First-principles data

Q: What does MACE-MPA-0 (machine-learned potential) give for Cu12Zn3Sn (P4/mmm) (at 4 GPa)?
A: The V/N is 12.6 Å³/atom.